DFT results

a Ga10PdSr2(101) slab in I4/mmm, tetragonal (8.6 Å thick layer) was studied in HSE06 hybrid DFT, where its electronic DOS in a window of about ±0.2 eV centered on the Fermi energy equals 0.347 states/eV per atom.

an Y5Te(110) slab in P4/mmm, tetragonal (5.4 Å thick layer) was studied in DFT-LDA, where its electronic DOS in a window of about ±0.2 eV centered on the Fermi energy equals 1.538 states/eV per atom.

The (010) surface of SnSi3CGe3 in Amm2 (16.5 Å film) was studied in r2SCAN meta-GGA (remark: doubtful: the cells may differ in a second way, such as a distortion that only some of them made, so their differences needn't come from the stated change), where its electronic DOS in a window of about ±0.2 eV centered on the Fermi energy equals 0.257 states/eV per atom.

The (110) surface of Ti2ZnGe3 in Amm2 (7.7 Å film) was studied in DFT (PBEsol), where its electronic DOS in a window of about ±0.2 eV centered on the Fermi energy equals 0.641 states/eV per atom.

Within HSE06 hybrid DFT, Zn2Zr4S in C2/m, monoclinic is found to have an electronic DOS in a window of about ±0.2 eV centered on the Fermi energy of 0.672 states/eV per atom.

Within r2SCAN meta-GGA, a (001)-cut slab of Sn2Cu (~12 Å thick, outermost Sn replaced by Sb) (remark: doubtful) is found to have an electronic DOS in a window of about ±0.2 eV centered on the Fermi energy of 0.266 states/eV per atom.

A nanosheet of NiPdTaTe3 in P21/m, monoclinic (2 monolayers) was studied in r²SCAN+D3(BJ), where its electronic DOS in a window of about ±0.2 eV centered on the Fermi energy equals 0.342 states/eV per atom.

a SnPdZr(010) slab in Pnma, orthorhombic (9.0 Å thick layer) was studied in rev-vdW-DF2, where its electronic DOS in a window of about ±0.2 eV centered on the Fermi energy equals 0.836 states/eV per atom.

Within r2SCAN meta-GGA, a SnZr4C2Se(11-20) slab in P-6m2, hexagonal (8.5 Å thick layer) is found to have an electronic DOS in a window of about ±0.2 eV centered on the Fermi energy of 0.462 states/eV per atom.

Within r²SCAN+SOC, the (11-20) surface of TiIrGe in P-6m2 (6.4 Å film) is found to have an electronic DOS in a window of about ±0.2 eV centered on the Fermi energy of 0.742 states/eV per atom.

a Co2Sb3(11-20) slab in R-3c, rhombohedral (9.6 Å thick layer) was studied in HISS, where its electronic DOS in a window of about ±0.2 eV centered on the Fermi energy equals 0.364 states/eV per atom.

a CoW(11-20) slab in R-3m, rhombohedral (4.0 Å thick layer) was studied in HSE06 hybrid DFT, where its electronic DOS in a window of about ±0.2 eV centered on the Fermi energy equals 0.501 states/eV per atom, its spin polarisation in the vicinity of the Fermi level equals -4.36 % and its maximum site-projected spin moment equals 2.014 μ_B.

Within r2SCAN meta-GGA, a ZnAgPt2Sc4(11-20) slab in R-3m, rhombohedral (11.6 Å thick layer) is found to have an electronic DOS in a window of about ±0.2 eV centered on the Fermi energy of 0.661 states/eV per atom.

Within r²SCAN+SOC, a Sn2Ag2La(100) slab in I4/mmm, tetragonal (4.5 Å thick layer) (remark: doubtful) is found to have an electronic DOS in a window of about ±0.2 eV centered on the Fermi energy of 0.335 states/eV per atom.

a Zn2Mg2BaGe2(11-20) slab in R-3m, rhombohedral (11.2 Å thick layer) was studied in DFT (PBEsol), where its electronic DOS in a window of about ±0.2 eV centered on the Fermi energy equals 0.251 states/eV per atom.

Within HSE06 hybrid DFT, a RuTaHf2(110) slab in P4/mmm, tetragonal (11.3 Å thick layer) is found to have an electronic DOS in a window of about ±0.2 eV centered on the Fermi energy of 0.649 states/eV per atom.